Simulation summary

With ωB97M-V/SMD//B3LYP-D4 with no outer waters, we obtain for aqueous [WO2(C6H6O7)(OH)]⁻ (distorted octahedral, singlet, ligand bound by 1 alcohol O and 2 carboxyl O, protonated at carboxyl O ×2; ligand, in any protonation state: citrate) a Wiberg bond order from W to the ligand's alcohol O of 0.70, a minimum Wiberg bond order between W and a carboxyl O of the ligand of 0.15, a WBI_max for W–O(carboxyl) of 0.32, a Wiberg bond order, W–oxo (minimum) of 1.61, a largest Wiberg index of the W–oxido bonds of 1.62 and a W–OH Wiberg bond index of 0.78.